Simulation summary

clinopyroxene MgGeO3 [C2/c], Mo substituting for Ge, 1 in 8
functional: DFT-HSE06
remark: doubtful: two programs disagree under PBEsol
largest atomic spin magnetic moment: 1.038 μB

Ba$_5$Ca [No. 123]
functional: DFT-HSE06
electronic DOS in a window of about ±0.2 eV centered on the Fermi energy: 1.020 states/eV per atom

orthorhombic barium vanadium trisulfide(110) surface, film 5.7 angstroms in thickness
functional: HISS
remark: doubtful
electron affinity χ: 3.9 eV

MnCo2Sn [Fm-3m], Cd substituting for Sn, 25% Cd
functional: optB88-vdW
electronic DOS in a window of about ±0.4 eV centered on the Fermi energy: 0.642 states/eV per atom
spin polarization around the Fermi energy: 35.69 %
M$_{tot}$ per cell: 18.51 μB
largest atomic spin magnetic moment: 3.134 μB

YSc$_4$In$_2$N$_7$ [No. 12]
functional: DFT-PBEsol
remark: doubtful
ε$_s$: 49

YbPt$_3$(111) surface [No. 221], film 9.3 angstroms in thickness
functional: DFT-HSE06
theoretical E$_g$: 0.0 eV

Ca$_4$Sn$_2$S$_3$O$_5$ [No. 6]
functional: DFT (LDA)
remark: doubtful
harmonic mean of the directional hole effective masses: 0.742 m₀

Hf$_4$SnSe$_8$Te$_2$ [No. 156], Br on the Te site (site 1 of 2), substitution level 1/6
functional: r2SCAN+D3(BJ)
energy of substitution: -0.9 eV

Bi4Sb2S2Te7 [P1], sheet, 2 layers
functional: HSE06+D3(BJ)
remark: doubtful
electron affinity χ: 4.8 eV

Cs$_4$IrS$_2$O$_2$ [No. 2]
functional: SevenNet-0 (machine-learned potential)
cell volume per atom: 32 Å³/atom

ZnMn$_3$O$_7$ [No. 148], Li on the Zn site, substitution level 1/4
functional: DFT-PBEsol
remark: not the ground state
energy of substitution: -0.2 eV

H-phase Ti$_2$AlC, Sn on the Al site, 12.5% Sn substitution
functional: DFT-HSE06
electronic DOS in a window of about ±0.4 eV centered on the Fermi energy: 0.267 states/eV per atom

Mg$_2$GaAl$_3$O$_8$ [No. 160], N on the O site (next to 3 Al and 1 Mg), substitution level 1/32
functional: DFT (LDA)
remark: doubtful: it includes the strain energy of another functional's geometry
energy of substitution: 6.1 eV

ordered Ba$_{0.5}$Sr$_{1.5}$Zn(110) surface [No. 99], film 5.5 angstroms in thickness
functional: DFT-PBEsol
remark: doubtful
electronic DOS in a window of about ±0.2 eV centered on the Fermi energy: 1.028 states/eV per atom

HgTl$_2$SnI$_4$(010) surface [No. 12], film 4.6 angstroms in thickness
functional: DFT-PBEsol
electron affinity χ: 3.3 eV

Cs$_2$Sr$_2$AsSb [No. 99], neutral Cs vacancy defect (14-fold site), 24-atom host supercell
functional: DFT-r2SCAN
M$_{tot}$ per cell: 0.949 μB
largest atomic spin magnetic moment: 0.128 μB

SnGe$_2$Si$_3$N$_8$ [No. 6], neutral Ge vacancy defect (site 2 of 2), 28-atom host supercell
functional: revTPSS
M$_{tot}$ per cell: 4 μB
largest atomic spin magnetic moment: 0.887 μB

MgS (magnesium sulphide) [No. 136], P on the S site, substitution level 1/16
functional: r2SCAN+rVV10
M$_{tot}$ per cell: 0.999 μB
largest atomic spin magnetic moment: 0.331 μB

Co$_2$Ni$_7$PtPd$_2$ [No. 107]
functional: DFT-PBEsol
cell volume per atom: 12 Å³/atom

SrPd$_2$In [No. 166], neutral Pd vacancy defect, 32-atom host supercell, chemical potentials taken from the elemental phases
functional: DFT-HSE06
remark: doubtful: it includes the strain energy of another functional's geometry
formation enthalpy: 1.3 eV

NbAu$_2$(001) surface [No. 139], film 12.1 angstroms in thickness
functional: HISS
theoretical E$_g$: 0.0 eV

monoclinic lanthanum cobalt manganese oxide(010) surface, film 5.4 angstroms in thickness
functional: DFT-PBEsol
E$_{vac}$ − E$_F$: 4.7 eV

L12 Pt3Sn [Pm-3m], Au substituting for Pt, 3.7% Au
functional: r2SCAN+SOC
electronic DOS in a window of about ±0.4 eV centered on the Fermi energy: 0.278 states/eV per atom

AgCuF$_6$(10$\bar{1}$0) surface [No. 148], film 6.1 angstroms in thickness
functional: r2SCAN+rVV10
electron affinity χ: 8.6 eV

Pd$_7$Sn [No. 225], Pb on the Sn site, substitution level 1/4
functional: DFT (LDA)
remark: doubtful: it includes the strain energy of another functional's geometry
energy of substitution: 1.1 eV

PbSn$_2$ZnSe$_3$S [No. 1]
functional: DFT-PBEsol
cell volume per atom: 26 Å³/atom

YbSn3, (111) film, about 11 Å thick, with In for the outermost Sn
functional: DFT-PBEsol
remark: doubtful
electronic DOS in a window of about ±0.2 eV centered on the Fermi energy: 0.591 states/eV per atom

fluorite-type PtSn$_2$, Cr on the Pt site, substitution level 1/8
functional: DFT-PBEsol
electronic DOS in a window of about ±0.4 eV centered on the Fermi energy: 0.353 states/eV per atom
M$_{tot}$ per cell: 3.067 μB
largest atomic spin magnetic moment: 2.571 μB

ScPb$_2$BiO$_6$ [No. 14]
functional: DFT-HSE06
shortest nearest-neighbor distance: 2.084 Å

Ir3PtGa4 [P4/mmm], (110) surface, 4.1 Å film
functional: DFT-PBEsol
remark: doubtful
electronic DOS in a window of about ±0.2 eV centered on the Fermi energy: 0.726 states/eV per atom

ScPd$_3$Au$_3$(10$\bar{1}$1) surface [No. 148], film 11.8 angstroms in thickness
functional: v2-sregTM
theoretical E$_g$: 0.0 eV

Nb6MoRu [I4/mmm], (100) surface, 6.8 Å film
functional: DFT-HSE06
E$_{vac}$ − E$_F$: 4.6 eV